Computed values

formula & symmetry & theory & result \\
\hline
C$_{14}$H$_{12}$N$_{2}$O & #2 & r2SCAN+rVV10 & E$_{f}$ -0.08 eV atom⁻¹ \\
YbMnRhGe$_{2}$ & #119 & r2SCAN & magnetic moment 0.00 μ_B/atom \\